Computed values

Crystal	Space group	Method	Linear dichroism of the F K edge [Mb]	Depth of the F K edge's first peak under the conduction band by the Bethe-Salpeter equation [eV]
XeF2	#139	BSE on r2SCAN	7.89	4.6